Calculated properties

[GGA-PBEsol] Sr₂SiO₄ [I4/mmm]: lowest q = 0 optical phonon frequency ν_opt (minus sign if imaginary) = 146.2 cm-1, average electronic part of the relative permittivity = 3.851, long-wavelength refractive index n∞ averaged over polarisation directions = 1.962, birefringence n∥ − n⊥ relative to the optic axis = -0.011 [measured: Sr2SiO4 (phase not stated): refractive index 1.744 (at 486.1 nm, middle principal value)]
[GGA-PBEsol] NaLiBe2Sb2 [P-3m1], +1.2% uniaxial strain along [11-20]: E(ε) − E(0) = 0.898 meV/atom, uniaxial stress (+ tensile, − compressive) = 1.223 GPa